DFT results

Formula  Space group  System  Theory  Result
Al8SbAs7  F-43m  B on As's site, an ordered alloy, on the 4b site with 4 Al neighbours at a mean 2.48 Å  DFT-r2SCAN  net atomic charge of B from Bader analysis, defect charge state -2 -2.97 e
clean (10-10) face of InN  -  neutral B atom on In's site, 1.61 nm² cell  r2SCAN+rVV10  net atomic charge of B from Bader analysis, top layer 2.21 e; Bader charge of B in the second atomic layer 2.21 e; net atomic charge of B from Bader analysis, third layer 2.17 e; Bader atomic charge of B in the fourth atomic layer from the surface 2.18 e; Bader charge of B in the fifth subsurface layer 2.17 e